Simulation summary

1. La6Ag2SiGeS14 (P3, #143): DFT-LDA (remark: doubtful: it includes the strain energy of another functional's geometry) mixing enthalpy with respect to P63 La3AgSiS7 and P63 La3AgGeS7 0.385 meV per atom